Calculated properties

A two-dimensional crystal of TiSnS4 in C2/m, No. 12 (thickness 1 layer) was studied in DFT (LDA), where its DOS near E_F (about ±0.2 eV) equals 0.188 states/eV per atom.

Within PBEsol0, an Al_Hg center (next to 1 S and 3 Se) in HgZn2S2Se in P3m1, No. 156 (16.7% Al substitution) (remark: doubtful) is found to have a net spin magnetization integrated over the cell of 0.500 Bohr magnetons and a maximum local spin moment of 0.049 Bohr magnetons.

Within DFT-PBEsol, La4CuNiO8 in Cmmm, No. 65 is found to have an average distance between Ni and its 4 nearest neighbours of 1.919 Å.

an Al2GaNP2(11-20) slab in P3m1, No. 156 (3.6 Å thick) was studied in PBE+D4, where its ionization energy equals 5.6 eV.